Computed values

According to r2SCAN, a two-dimensional (2D) nanosheet of brucite-type CdH₂O₂ (4-layer) has an ionization potential of 4.51 eV.
According to PBEsol, a (100)-oriented ClCsO₃ surface (Pmn2₁) (film 9.8 angstroms in thickness) has an ionization potential of 6.22 eV.
At the PBE+D3(BJ) level, a two-dimensional (2D) nanosheet of rhombohedral diantimony tritelluride (2-layer) shows an ionization potential of 4.64 eV.
According to PBE+D3(BJ), a (100)-oriented AsGa₆P₃Sb₂ surface (C2) (film 18.4 angstroms in thickness) has an ionization potential of 4.72 eV.